{"formula": "amorphous InGaZnO4 of low density (5.53 g/cm³)", "case": "H atom (of a hydroxyl; nearest O at 0.973 and 1.94 Å; its O has Ga at 1.91 Å (which has 5 O), In at 2.18 Å (5 O)) at interstitial H (charge -1; as a hydroxyl; nearest metals Ga at 2.4 Å, In at 2.8 Å, In at 2.8 Å, Ga at 2.9 Å and Zn at 2.9 Å)", "xc": "r2SCAN meta-GGA", "remark": "such values missed their lab check, which had only other elements; a learned potential made the glass; it may ionize in a larger cell; metals trap two of the electrons, and in HSE06 such forms are almost never as stable as charge +1; includes a lasting rearrangement of the glass", "C_Q (e²qQ/h) of ²H [MHz]": 0.271, "EFG asymmetry parameter η": 0.04}